Task: estimate the DFT-r2SCAN result for Ni2BeGe2 in P-3m1.
Answer: mean atomic volume 12.4 Å³/atom

Q: What does optB86b-vdW give for Li4PdPt in P6/mmm?
A: The mean atomic volume is 13.6 Å³/atom.

Task: estimate the r²SCAN with independent particles and HSE06's gap, where absorption reaches 1 per μm result for NbOBrCl in C2/c (gap: HSE06, wavelength: 496, thickness: 500) (remark: 0.32 eV above the gap).
Answer: photon energy at α = 1 × 10⁴ cm⁻¹ 2.14 eV

Task: estimate the r²SCAN+rVV10 result for PrB2C2 in P4/mbm.
Answer: enthalpy of formation -0.50 eV atom⁻¹

Task: estimate the DFT-r2SCAN result for RbIr2As2 in I4/mmm.
Answer: enthalpy of formation -0.55 eV atom⁻¹

In experiments on La2O2S (P-3m1), the thermal conductivity is 0.05 W/(cm K), or 5 W/(m K) (hexagonal, single crystal).
Q: What does Boltzmann equation in PBEsol give for hexagonal La2O2S in P-3m1?
A: The average κ_L (PBEsol, 300 K) is 11.0 W/m-K.

Task: estimate the r²SCAN+rVV10 result for Sr3SiI2 in C2/m (spin-paired calculation).
Answer: mass per unit volume 3.99 g/cm³ and E_coh 3.52 eV atom⁻¹

Q: What does r²SCAN+rVV10 give for B2 PdBe in Pm-3m?
A: The net spin moment is 0.00 μB per atom.

Task: estimate the optB86b-vdW result for PbSiP in P-3m1.
Answer: mean atomic volume 24.1 Å³/atom

As measured, GeS (amorphous) has a density of 3.31 g/cm³ (red-brown form, specific gravity).
Q: What does DFT-PBEsol give for GeS in R3m?
A: The mass per unit volume is 4.49 g/cm³.

Task: estimate the DFT-HSE06 result for Si2O(PO4)2 in I4/m.
Answer: calculated minimum vertical gap between the valence and conduction bands 7.72 eV

Q: What does DFT (LDA) give for NaZrTcH6 in F-43m?
A: The net spin moment is 0.00 μB per atom.

Task: estimate the PBEsol, at 300 K with vibrations result for ordered Ba0.875Sr0.125 in Cmmm.
Answer: mean atomic volume at T = 300 K from the PBEsol functional with lattice vibrations 58.20 Å³/atom

Q: What does r²SCAN+rVV10 give for RbK2Bi in P6_3/mmc?
A: The enthalpy of formation is -0.48 eV atom⁻¹.

Q: What does DFT-r2SCAN give for La4Ac2O6Te3 in Immm?
A: The mass per unit volume is 7.10 g/cm³, the decomposition energy (negative if stable) is 6 meV atom⁻¹ and the E_coh is 6.40 eV atom⁻¹.

Q: What does DFT-r2SCAN give for Li6BaCu3 in P6/mmm?
A: The enthalpy of formation is -0.02 eV atom⁻¹.